HfSe₂S [P2₁/m, #11] (temperature: 300) was studied in Boltzmann equation in r2SCAN+rVV10, where its orientation-averaged phonon thermal conductivity at 300 K from r²SCAN Boltzmann transport calculations equals 2.11 W/m·K, its mean relative phonon linewidth at 300 K (dispersion-corrected r2SCAN) equals 5.2 % and its fraction of the phonon thermal conductivity carried by interband tunneling at 300 K (r2SCAN BTE) equals 7.00 %.
Within Boltzmann equation in r2SCAN+rVV10, MgSb2 [I4122] (temperature: 300) is found to have an orientation-averaged phonon thermal conductivity at 300 K from r²SCAN Boltzmann transport calculations of 3.47 W/m·K, a worst-direction phonon thermal conductivity kph at 300 K (Boltzmann transport, r2SCAN) of 3.08 W/m·K, a κL anisotropy (max/min) at 300 K from the r²SCAN phonon BTE of 1.37, an average phonon linewidth-to-frequency ratio at 300 K from the Boltzmann transport equation with r2SCAN of 1.11 % and a fraction of the phonon thermal conductivity carried by interband tunneling at 300 K (r2SCAN BTE) of 1.46 %.